diamond-cubic Ge in Fd-3m, no. 227, Pb_Ge defect, neutral charge state by DFT (PBEsol) (remark: the host's gap nearly or wholly closes in this functional) -> harmonic lead–germanium stretch constant for the 4 closest germanium atoms 7.0 eV/Å²